{"compound": "o-Hf0.5Zr0.5O2(100)/a-SiO2 heterostructure", "system": "Zr atom (bonded to 7 O at 2.02 to 2.31 Å; 2.2 Å from the defect's centre; 6.3 Å into the orthorhombic Hf0.5Zr0.5O2 from the interface) at an O vacancy (charge +2; 5.7 Å into the orthorhombic Hf0.5Zr0.5O2 from the interface) in a stack", "method": "r2SCAN ΔSCF on HSE06 geometries", "remark": "atoms' shifts narrowly missed their lab check; one small model of the interface; the alloy is an ordered stand-in; atoms move off their sites; the defect has rebonded away from its first site", "core-level Zr 3d binding-energy shift (relative to the mean line inside the orthorhombic Hf0.5Zr0.5O2 without the defect) [eV]": 0.44}
{"compound": "model SiOCH: methylated a-SiO2, 2.8 Si-CH3 nm⁻², 1.4 OH nm⁻²", "system": "reaction Ru(tmm)(CO)3 → Ru(tmm)(CO)2* + CO (Ru(tmm)(CO)3 = tricarbonyl(trimethylenemethane)ruthenium) at a full inhibitor layer of 1,3-dimethylimidazol-2-ylidene (bound by IMe + H* → C5H9N2*; 0.7 per nm²), surface cell area 1.45 nm²", "method": "r2SCAN+rVV10", "remark": "not checked against measurements; one patch of a glass that a learned potential made; the slab may have a lower form", "final-state energy with products adsorbed, relative to reactants at infinite separation [eV]": 0.77, "energy of the separated products relative to the separated reactants [eV]": 0.97}
{"compound": "tetragonal SrTiO3", "space_group": "I4/mcm", "system": "Al on Ti's site, charge 0, spin 1/2, about C1 symmetry, nucleus: O with 1 Al at 1.92 Å, 1 Ti at 2.16 Å and 3 Sr at 2.75 to 2.81 Å, with the most spin", "method": "DFT-HSE06", "remark": "this charge is never the stable one; some of the distortion may be the host's own", "net p-electron spin within the atom's projector augmented-wave sphere [electrons]": 0.585}
{"compound": "gas-phase dissociative ionization e⁻ + MoCp(CO)3 → Mo(CO)3 + Cp⁺ + 2 e⁻", "method": "B2GP-PLYP-D3(BJ)//ωB97X-D3(BJ)", "remark": "not checked against measurements", "reaction threshold energy from thermochemistry at 0 K [eV]": 12.23}
{"compound": "amorphous oxide with a metal composition of In:Ga:Zn = 3:1:2", "system": "O atom (bonded to 3 In and 1 Ga; 2.98 Å from the defect) at interstitial H (charge -1; as H on metal; nearest metals Ga at 1.7 Å, In at 1.9 Å, Zn at 2.2 Å, Ga at 3.0 Å and In at 3.4 Å)", "method": "DFT-r2SCAN", "remark": "such values missed their lab check; a learned potential made the glass; the structure isn't a minimum in HSE06; usually not the lowest form at this charge", "electric quadrupole coupling constant C_Q of the O-17 nucleus [MHz]": 2.84, "quadrupole asymmetry parameter η": 0.44}
{"compound": "bare Mo(110)", "system": "reaction Mo(cht)(CO)3 → Mo(cht)(CO)3* (between the inhibitors; Mo(cht)(CO)3 = tricarbonyl(cycloheptatriene)molybdenum) at a full inhibitor layer of (dimethylamino)trimethylsilane (bound by SiMe3(NMe2) → SiC5H14N* + ½ H2; 2.0 per nm²), 1.54 nm² cell", "method": "optB88-vdW//r2SCAN+rVV10", "remark": "not checked against measurements; the inhibitors move aside, over an unknown barrier", "final-state energy with products adsorbed, relative to reactants at infinite separation [eV]": -4.09}
{"compound": "reaction Zn(C2H5)(hfac)* → Zn(hfac)* + C2H5* on Cu(111)", "system": "hfac: hexafluoroacetylacetonate", "method": "optB88-vdW//rev-vdW-DF2", "remark": "this method puts whole depositions too far uphill", "ΔE_rxn (species adsorbed separately) [eV]": 0.21}
{"compound": "SiO2 on strained Si0.75Ge0.25(001), lattice-matched in-plane to Si", "system": "Si dangling bond (backed by two Si and one Ge, a centre of the Pb family) near the interface, 0.9 Å into the Si0.75Ge0.25 from interface 1, total charge 0, reaction: Si-H + HF → Si-F + H2", "method": "HISS + transition-state theory with a kT/h prefactor", "remark": "one path at one site in one model; not checked against measurements", "lg(kf/s⁻¹), ZPE-corrected, at 125 °C": -7.7, "lg(kf/s⁻¹), ZPE-corrected, at 400 °C": 0.9}